[r2SCAN on r2SCAN+rVV10 geometries] pristine AlN(10-10), surface Al atom (bonded to 3 N, and to Co of the adsorbate; 0.1 Å above the adsorbate-free surface's top heavy atom) beside reacted dicobalt hexacarbonyl tert-butylacetylene (rearranged), surface coverage 0.59 nm⁻² (remark: other products may be lower): Bader charge of Al (ground state) = 2.33 e, Bader charge of Al (with the core hole, counting its charge) = 2.20 e